{"formula": "amorphous InGaZnO_x (In/Ga/Zn molar ratio 3/1/2)", "case": "O atom (bonded to 2 In and 2 Zn; 2.96 Å from the defect) at an O vacancy (charge 0; the missing O was bonded to 2 In, 1 Ga and 1 Zn; nearest metals In at 1.7 Å, Ga at 1.8 Å, In at 2.7 Å, Zn at 2.7 Å and Ga at 3.6 Å)", "xc": "r2SCAN", "remark": "not checked against measurements; a learned potential made the glass; with the core hole its sign may differ", "initial-state chemical shift of the O 1s binding energy from its mean in the defect-free film [eV]": -0.40, "initial-state O 1s core-level shift (CLS) from the same atom's binding energy in the pristine structure [eV]": -0.14}